Calculated properties

PET-OMAD-S (machine-learned potential) predicts that MgZn2O3 (Immm) has an energy per atom referenced to the P-3m1 structure of -4.19 meV/atom.
AM05 predicts that Sc3C2 (R-3c) (remark: doubtful: it includes the strain energy of another functional's geometry) has an energy per atom referenced to the P-3m1 structure of 17.48 meV/atom.
MS-B86bl gives GeP (P-6m2) (remark: doubtful: it includes the strain energy of another functional's geometry) an energy per atom referenced to the P-3m1 structure of 282.7 meV/atom.
HSE06 gives BaSi2 (P6/mmm) (remark: doubtful: it includes the strain energy of another functional's geometry) an energy per atom referenced to the P-3m1 structure of 38.21 meV/atom.